Simulation summary

Electrons in CuAl3As2Se2 in P-4m2 was studied in HSE06+SOC, where its Seebeck coefficient at 300 K (doping 1e+18 per cm³) equals -470 μV/K, its Seebeck coefficient at 300 K (doping 1e+19 per cm³) equals -278 μV/K, its Seebeck coefficient at 300 K (doping 1e+20 per cm³) equals -117 μV/K and its Seebeck coefficient at 300 K (doping 1e+21 per cm³) equals -32 μV/K.

Sr5OS4 in I4, No. 79 was studied in r2SCAN+rVV10 (remark: without LO-TO splitting), where its highest zone-center phonon equals 272 cm⁻¹.

Electron carriers in α-SrCN2 in Pnma, No. 62 was studied in r2SCAN+SOC, where its Seebeck coefficient at 300 K (doping 1e+18 per cm³) equals -443 μV/K, its Seebeck coefficient at 300 K (doping 1e+19 per cm³) equals -249 μV/K, its Seebeck coefficient at 300 K (doping 1e+20 per cm³) equals -90 μV/K and its Seebeck coefficient at 300 K (doping 1e+21 per cm³) equals -21 μV/K.

SnBi2CaO8 in Cmmm, No. 65 was studied in r²SCAN, where its mean phonon frequency (Ca) equals 254 cm-1, its mean phonon frequency (Bi) equals 149 cm-1, its mean phonon frequency (Sn) equals 195 cm-1 and its mean phonon frequency (O) equals 405 cm-1.

ZnNdAsO in P4/nmm, No. 129 (temp. 300 K) was studied in r²SCAN, where its median free path (heat carriers) equals 18 nm, its median speed (heat carriers) equals 2.3 km/s and its median lifetime (heat carriers) equals 9.5 ps.

Sr2Mg3H10 in C2/m was studied in r²SCAN (remark: has imaginary modes; without LO-TO splitting), where its highest zone-center phonon equals 1525 cm⁻¹.

Sb10Se3 in R-3m was studied in r2SCAN+rVV10, where its highest mode slope equals 0.3 cm-1/GPa, its highest mode Gruneisen parameter equals 0.06, its least Gruneisen parameter of modes from 50 cm-1 equals -0.7 and its bulk modulus equals 33 GPa.

AgAlP2Se6 in C2 was studied in r2SCAN+rVV10, where its mean phonon frequency (Ag) equals 55 cm-1, its mean phonon frequency (Al) equals 248 cm-1, its mean phonon frequency (P) equals 372 cm-1 and its mean phonon frequency (Se) equals 141 cm-1.